Calculated properties

HSE06 run on PdNiCu2 (space group R-3m), (10-10) surface, 5.2 Å film finished: N(E) within ~0.2 eV of E_F = 0.286 states/eV per atom, spin polarization near the Fermi level = -10.45 %, largest on-site spin moment = 0.996 μB
r2SCAN+rVV10 run on Ta2MoCrN4(11-20) surface (space group P-6m2, #187), 5.7 Å film finished: N(E) within ~0.2 eV of E_F = 0.340 states/eV per atom, spin polarization near the Fermi level = 22.08 %
PBEsol run on VBiO3(100) surface (space group Pnma, #62), 8.4 Å film finished: N(E) within ~0.2 eV of E_F = 0.505 states/eV per atom, spin polarization near the Fermi level = 74.17 %, largest on-site spin moment = 1.495 μB
PBEsol run on MgPt8(110) surface (space group I4/mmm, #139), 17.6 Å film finished: N(E) within ~0.2 eV of E_F = 1.063 states/eV per atom
HSE06 run on Y5CS5 (space group C2/m), (010) surface, 8.1 Å film finished: N(E) within ~0.2 eV of E_F = 0.284 states/eV per atom
HSE06+D3(BJ) run on α-Nb3Br8, ultrathin sheet, 1 layer finished: N(E) within ~0.2 eV of E_F = 0.500 states/eV per atom
HSE06 run on MoRu2Al, (110)-cut slab, about 8 Å thick, with Cu for the outermost Ru finished: N(E) within ~0.2 eV of E_F = 0.417 states/eV per atom
optB88-vdW run on Ba2Cu2BiS5(010) surface (space group C2/m, #12), 4.0 Å film finished: N(E) within ~0.2 eV of E_F = 0.497 states/eV per atom
r2SCAN run on Ag3Cu4 (space group I4/mmm), (100) surface, 7.1 Å film finished: N(E) within ~0.2 eV of E_F = 0.333 states/eV per atom
BEEF-vdW run on TiMnS4 (space group P2/m, #10), ultrathin sheet, 1 layer finished: N(E) within ~0.2 eV of E_F = 0.180 states/eV per atom, spin polarization near the Fermi level = -39.45 %, largest on-site spin moment = 2.857 μB
MS-B86bl run on Mg4PtPdGe2 (space group P-6m2), (11-20) surface, 4.4 Å film finished: N(E) within ~0.2 eV of E_F = 0.431 states/eV per atom
GAM run on Ta3WMo2 (space group P4/mmm) finished: N(E) within ~0.2 eV of E_F = 0.806 states/eV per atom
PBEsol run on La3Rh2In3(010) surface (space group C2/m, #12), 7.2 Å film finished: N(E) within ~0.2 eV of E_F = 0.783 states/eV per atom
r2SCAN run on CoAgCu5 (space group R3m), (11-20) surface, 5.2 Å film (remark: doubtful) finished: N(E) within ~0.2 eV of E_F = 0.356 states/eV per atom, spin polarization near the Fermi level = -19.46 %
HSE06 run on Y4RhNi(110) surface (space group C2/c, #15), 12.4 Å film finished: N(E) within ~0.2 eV of E_F = 0.745 states/eV per atom
BEEF-vdW run on Nb2Pd(101) surface (space group I4/mcm, #140), 7.9 Å film finished: N(E) within ~0.2 eV of E_F = 1.145 states/eV per atom
r2SCAN+SOC run on ZrTi2V2N5(110) surface (space group I4/mmm, #139), 8.5 Å film finished: N(E) within ~0.2 eV of E_F = 0.535 states/eV per atom
SOGGA run on Ir2Co (space group C2/m, #12) finished: N(E) within ~0.2 eV of E_F = 1.187 states/eV per atom, spin polarization near the Fermi level = -1.60 %, largest on-site spin moment = 1.535 μB
r2SCAN run on CoCr2Te4(001) surface (space group C2/m, #12), 11.6 Å film finished: N(E) within ~0.2 eV of E_F = 0.511 states/eV per atom, spin polarization near the Fermi level = 45.88 %, largest on-site spin moment = 3.540 μB
HSE06 run on Pt2Pd2Sn, (100)-cut slab, about 9 Å thick ({100} on the underlying tetragonal axes) finished: N(E) within ~0.2 eV of E_F = 0.466 states/eV per atom
r2SCAN+SOC run on Ta2NbWC2(11-20) surface (space group P3m1, #156), 7.7 Å film finished: N(E) within ~0.2 eV of E_F = 0.623 states/eV per atom
mBEEF run on MnPd8 (space group I4/mmm) finished: N(E) within ~0.2 eV of E_F = 0.789 states/eV per atom, spin polarization near the Fermi level = -24.98 %, largest on-site spin moment = 4.190 μB
BEEF-vdW run on BaIrIn2 (space group Cmcm, #63) finished: N(E) within ~0.2 eV of E_F = 0.523 states/eV per atom
r2SCAN run on Hf2Mn3Fe, (10-10) film, about 12 Å thick (on the ordered crystal's own axes) (remark: doubtful) finished: N(E) within ~0.2 eV of E_F = 0.783 states/eV per atom, spin polarization near the Fermi level = 4.76 %, largest on-site spin moment = 3.626 μB
r2SCAN run on WPt2Ni(100) surface (space group I4/mmm, #139), 7.6 Å film finished: N(E) within ~0.2 eV of E_F = 0.634 states/eV per atom
PBEsol run on ScNi2Sb(10-10) surface (space group P63/mmc, #194), 3.6 Å film (remark: doubtful: the average over energy may be far from the value at the Fermi level itself, and can even change the other way) finished: N(E) within ~0.2 eV of E_F = 0.658 states/eV per atom
r2SCAN run on CaYRh2 (space group P4/mmm, #123) finished: N(E) within ~0.2 eV of E_F = 0.353 states/eV per atom, average Fermi velocity = 8.081 10⁵ m/s
AM05 run on BaZn(11-20) surface (space group P63/mmc, #194), 11.5 Å film finished: N(E) within ~0.2 eV of E_F = 0.615 states/eV per atom
r2SCAN run on CaLaCuGa(110) surface (space group F-43m, #216), 7.7 Å film finished: N(E) within ~0.2 eV of E_F = 0.671 states/eV per atom
rMS-RPBEl run on La2Ni2Ga (space group Cmmm) finished: N(E) within ~0.2 eV of E_F = 0.699 states/eV per atom
vdW-DF-C09 run on LiBi (space group P4/mmm), (110) surface, 7.1 Å film finished: N(E) within ~0.2 eV of E_F = 0.464 states/eV per atom
r2SCAN+SOC run on RuRhPt2Al4(110) surface (space group P4mm, #99), 8.7 Å film finished: N(E) within ~0.2 eV of E_F = 0.304 states/eV per atom